| compound | symmetry | method | energy above hull [meV/atom] | cohesive energy [eV/atom] | density [g/cm³] |
|---|---|---|---|---|---|
| Lu2ZrO5 | Cmcm, No. 63 | r2SCAN | 37 | 7.36 | 7.24 |